First-principles data

* TiZrAs, (100) surface slab, ~8 Å thick: GGA-PBEsol mean density of states in a window of roughly ±0.2 eV centred on EF 1.065 states/eV per atom
* tetragonal Pt5Cr (P4/mmm, no. 123), (110) surface plane, film thickness 7.7 Å: r²SCAN+rVV10 mean density of states in a window of roughly ±0.2 eV centred on EF 1.080 states/eV per atom, spin polarisation near the Fermi level 33.49 %, maximum local spin moment 3.741 μ_B
* trigonal ZrHfCN (P3m1, no. 156), (11-20) surface plane, film thickness 8.0 Å: GGA-PBEsol mean density of states in a window of roughly ±0.2 eV centred on EF 0.405 states/eV per atom
* orthorhombic MoHfV2O8 (Cmm2, no. 35), (100) surface plane, film thickness 9.8 Å: LDA mean density of states in a window of roughly ±0.2 eV centred on EF 0.391 states/eV per atom, spin polarisation near the Fermi level 16.54 %, maximum local spin moment 1.539 μ_B
* CuPd2Sc, (100) surface slab, ~10 Å thick ({110} of the parent tetragonal lattice), outermost Cu replaced by Mn: GGA-PBEsol mean density of states in a window of roughly ±0.2 eV centred on EF 0.616 states/eV per atom, spin polarisation near the Fermi level -20.11 %, maximum local spin moment 4.178 μ_B
* HfTiC2, (100) film, about 10 Å thick ({110} on the underlying cubic axes): r²SCAN mean density of states in a window of roughly ±0.2 eV centred on EF 0.325 states/eV per atom
* YIrSn (Pnma), (001) surface, 11.9 Å film: GGA-PBEsol mean density of states in a window of roughly ±0.2 eV centred on EF 0.645 states/eV per atom
* tetragonal SnAs (I4mm, no. 107), (100) surface plane, film thickness 7.9 Å: r²SCAN mean density of states in a window of roughly ±0.2 eV centred on EF 0.441 states/eV per atom
* Au2SnBi (Pmmn), (001) surface, 7.8 Å film: WC mean density of states in a window of roughly ±0.2 eV centred on EF 0.468 states/eV per atom
* TaNiSi (P-62m), (10-10) surface, 10.6 Å film: GGA-PBEsol mean density of states in a window of roughly ±0.2 eV centred on EF 0.804 states/eV per atom
* cubic PdRuLa2 (Fm-3m, no. 225), (110) surface plane, film thickness 12.6 Å: HSE mean density of states in a window of roughly ±0.2 eV centred on EF 0.540 states/eV per atom
* orthorhombic WTaN2 (Cmc21, no. 36): HISS mean density of states in a window of roughly ±0.2 eV centred on EF 0.378 states/eV per atom
* hexagonal ZnCaGe (P63/mmc, no. 194): vdW-DF3-opt1 mean density of states in a window of roughly ±0.2 eV centred on EF 0.250 states/eV per atom
* C14 Laves phase Cd2Yb, (10-10) surface plane, film thickness 15.4 Å: HSE mean density of states in a window of roughly ±0.2 eV centred on EF 0.465 states/eV per atom
* Y3PTe2, (10-10) surface slab, slab thickness of about 11 Å, surface indexed in the ordered cell: HSE mean density of states in a window of roughly ±0.2 eV centred on EF 0.444 states/eV per atom
* TiPt8 (I4/mmm), (100) surface, 16.6 Å film: v2-sregTM mean density of states in a window of roughly ±0.2 eV centred on EF 1.026 states/eV per atom
* orthorhombic AlAg2BaSe4 (I222, no. 23), (100) surface plane, film thickness 10.4 Å: PBEsol+D3(BJ) (remark: doubtful: a label or description may not fit the structure that was computed) mean density of states in a window of roughly ±0.2 eV centred on EF 0.442 states/eV per atom
* trigonal CuAs2Se (P3m1, no. 156), two-dimensional structure, 1 ML: r²SCAN+D3(BJ) mean density of states in a window of roughly ±0.2 eV centred on EF 0.465 states/eV per atom
* HfAgZn, (100) film, about 8 Å thick (on the ordered crystal's own axes), with Au for the outermost Ag: GGA-PBEsol mean density of states in a window of roughly ±0.2 eV centred on EF 0.843 states/eV per atom
* tetragonal AgMg2BaSi (I4mm, no. 107), (100) surface plane, film thickness 9.1 Å: r²SCAN mean density of states in a window of roughly ±0.2 eV centred on EF 0.462 states/eV per atom
* HfTiS2Se2 (P2/m): LDA mean density of states in a window of roughly ±0.2 eV centred on EF 0.151 states/eV per atom
* monoclinic Mo3Ta4 (C2/m, no. 12), (100) surface plane, film thickness 15.2 Å: optB86b-vdW mean density of states in a window of roughly ±0.2 eV centred on EF 0.801 states/eV per atom
* tetragonal Ti4CSb2 (I4/mmm, no. 139): LDA mean density of states in a window of roughly ±0.2 eV centred on EF 1.002 states/eV per atom
* tetragonal InBa2O4 (I4/mmm, no. 139), (001) surface plane, film thickness 19.8 Å: SG4 mean density of states in a window of roughly ±0.2 eV centred on EF 1.283 states/eV per atom
* tetragonal Fe2EuP2 (I4/mmm, no. 139), (101) surface plane, film thickness 7.1 Å: GGA-PBEsol mean density of states in a window of roughly ±0.2 eV centred on EF 1.539 states/eV per atom, spin polarisation near the Fermi level 30.97 %, maximum local spin moment 6.665 μ_B
* monoclinic AgW6 (C2/m, no. 12), (001) surface plane, film thickness 10.5 Å: r²SCAN mean density of states in a window of roughly ±0.2 eV centred on EF 0.828 states/eV per atom
* orthorhombic AlRu6Ti5 (Immm, no. 71), (001) surface plane, film thickness 6.4 Å: HSE12s mean density of states in a window of roughly ±0.2 eV centred on EF 0.461 states/eV per atom
* TaTcIrAl (F-43m), (110) surface, 6.5 Å film: GGA-PBEsol mean density of states in a window of roughly ±0.2 eV centred on EF 0.802 states/eV per atom
* rhombohedral AuNi3Sb8 (R-3, no. 148), (0001) surface plane, film thickness 3.6 Å: r²SCAN+rVV10 (remark: doubtful) mean density of states in a window of roughly ±0.2 eV centred on EF 0.459 states/eV per atom
* tetragonal CrK2FrO4 (I-42m, no. 121), (100) surface plane, film thickness 9.6 Å: GGA-PBEsol (remark: doubtful: the cell isn't fully relaxed) mean density of states in a window of roughly ±0.2 eV centred on EF 0.604 states/eV per atom, spin polarisation near the Fermi level 99.75 %, maximum local spin moment 0.949 μ_B
* tetragonal NiIr4Mo5 (P4/mmm, no. 123), (110) surface plane, film thickness 7.7 Å: r²SCAN mean density of states in a window of roughly ±0.2 eV centred on EF 0.875 states/eV per atom
* tetragonal Sn2Nb (I4/mmm, no. 139), (100) surface plane, film thickness 3.6 Å: AM05 mean density of states in a window of roughly ±0.2 eV centred on EF 1.335 states/eV per atom